diamond cubic Si (Fd-3m), interstitial F next to interstitial F, charge 0, atom: Si with 2 F at 1.74 to 2.13 Å and 3 Si at 2.32 to 2.36 Å, 1.7 Å from the defect | PBEsol ΔSCF on r2SCAN geometries (remark: such values missed their lab check; one k-point can split like atoms by about 0.3 eV; the frozen core may make Si's shifts 10 to 20% too large) | Si 2p core-level shift relative to the perfect crystal: 1.11 eV
nitrogen-containing SiO₂ on the (001) surface of silicon, Si atom (bonded to 1 O at 1.68 Å and 2 Si at 2.40 Å; 2.5 Å from the defect's centre; 1.3 Å into the Si from the interface) at a regular Si-Si bond with added F (charge -1; 1.2 Å into the Si from the interface) in a stack | PBEsol ΔSCF on HSE06 geometries (remark: atoms' shifts narrowly missed their lab check; one small model of the interface; atoms move off their sites; the frozen core made Si's shifts 12% too large in test molecules) | Si 2p core-level shift relative to the mean binding energy inside defect-free Si: 0.01 eV | Si 2p core-level shift in the initial-state approximation, relative to the average for atoms inside the silicon in the absence of the defect: -0.14 eV | total minus initial-state Si 2p binding energy shift, both relative to the interior average of the defect-free Si: 0.15 eV
SiO2 on the polar faces of 4H-SiC (model 4), Si atom (bonded to 4 O at 1.63 to 1.64 Å; 5.1 Å into the amorphous SiO2 from the interface at the Si face (0001) of 4H-SiC) in a stack | PBEsol ΔSCF on HSE06 geometries (remark: atoms' shifts narrowly missed their lab check; one small model of the interface; the frozen core made Si's shifts 12% too large in test molecules; includes this model's interface dipole) | Si 2p core-level shift with respect to the mean binding energy in the 4H-SiC interior: 2.91 eV | Si 2p core-level shift in the initial-state approximation with respect to the average line inside the 4H-SiC: 1.33 eV | final-state screening component of the Si 2p XPS shift from the mean line in the bulk-like region of the 4H-SiC: 1.58 eV